Calculated properties

Crystal & Symmetry & Case & Functional & Remark & Result \\
\hline
bare α-Al2O3(0001) & - & band of the Al-O stretch of O bonded to three Al and Hf (mixed with the Hf-O stretch of O bonded to Al and Hf; symmetric Hf-O stretch of O bonded to three Al and Hf; one mode per cell) at the reacting site after the step HfCl3* → HfCl2* + Cl* (earlier: HfCl4 dissociates at its bond to Cl), 1.4 nm² cell & DFT (PBEsol) & other bonds also changed, which the equation doesn't show; the product may have lower forms & bond length averaged over the stretching bonds 1.860 angstrom \\
B diffusion along the Σ11 (113)[1-10] symmetric tilt grain boundary in bcc Mo & - & - & r2SCAN meta-GGA & this method missed its lab check & substitutional B energy relative to the most stable B site there 1.35 eV; ΔE(B_i) relative to the most stable B state there 0.00 eV \\
ZrSi$_{2}$ & Cmcm & rearranged defect that replaces one Zr with B & DFT (PBEsol) & not checked against measurements & defect formation energy relative to the lowest-energy B site at the Zr-rich limit where a native defect becomes spontaneous 5.12 eV; defect formation energy relative to the lowest-energy B site at the Si-rich limit where a native defect becomes spontaneous 0.00 eV; ΔE$_{f}$ relative to the most stable B site (midpoint chemical potentials) 2.38 eV \\
the gas-phase ligand exchange RuOF4 + BCl3 → RuOClF3 + BCl2F & - & - & CCSD(T)//ωB97X-D3(BJ) & not checked against measurements; part of the path wasn't followed, so the barrier may be higher; its basis overbinds saddles with such heavy atoms, so the barrier is probably too low & enthalpic barrier at 298 K from infinitely separated reactants along the singlet reaction path 14.2 kJ mol⁻¹ \\
wurtzite AlN & - & Y–B complex (Y$_\text{Al}$–B$_\text{Al}$), Cs-symmetric defect, net charge +1 & RPBE at r2SCAN's lattice & - & shortest B–N bond length at the defect 1.463 angstrom \\
(2×1)-reconstructed Si(001) with all other surface sites left bare & - & band of the Si-Cl stretch of Cl bonded to Si (one mode per cell) at the reacting site before the step Cl* + H* → HCl(g) (at neighbouring atoms of two dimers in one row (Si-Cl and Ge-H)), 2.4 nm² per periodic cell & DFT (PBEsol) & - & bond length averaged over the stretching bonds 2.093 angstrom \\
amorphous ternary oxide containing indium and gallium in a mole ratio of 1 to 2 & - & O atom (bonded to 2 In and 1 Ga at 2.00 to 2.10 Å), quenched structure 6, no defects & HSE06 on r2SCAN geometries & such values missed their lab check; a learned potential made the glass & ¹⁷O quadrupolar coupling constant C_Q -3.80 MHz \\
Ru & P6$_{3}$/mmc & ordered alloy with P substituting for 1 of 16 Ru atoms, neutral Ru15P cell of symmetry Pm, in tension along [0001], other stresses relaxed & r2SCAN meta-GGA & run without spin, though a magnetic state lies lower at the highest stress; the cell distorts with no load, and only one orientation of that was followed & transverse strain along [2-1-10] at 1% tensile strain -0.3 %; transverse strain along [2-1-10] at 2.5% tensile strain -0.6 %; transverse strain along [2-1-10] at 5% tensile strain -1.1 %; transverse strain along [2-1-10] at 7.5% tensile strain -1.4 %; transverse strain along [2-1-10] at 8.8% tensile strain -1.6 %; transverse strain along [2-1-10] at 10% tensile strain -1.8 % \\